BiGa(BO3)2 (R-3c), neutral oxygen-site vacancy (V_O), μ_O at the O-rich limit
functional: r2SCAN
ΔE_f: 5.9 eV

BaLa2Te4 (I-42d), neutral tellurium-site vacancy (V_Te), μ_Te at the Te-rich limit
functional: r²SCAN+rVV10
ΔE_f: 3.8 eV